When the reaction Zn(C2H5)2(g) → ZnC2H5* + C2H5* (dissociative adsorption; ZnC2H5 goes to the Al adatom and C2H5 to the Al rest atom) at an adatom and the nearest rest atom (bare Al and bare Al) on clean AlN(0001) (2×2) Al-adatom surface (in-plane supercell area of 1.00 nm²) is calculated with r2SCAN+rVV10, the length of the new Zn-Al bond in the product is 2.69 Å and the length of the new C-Al bond in the product is 2.01 Å.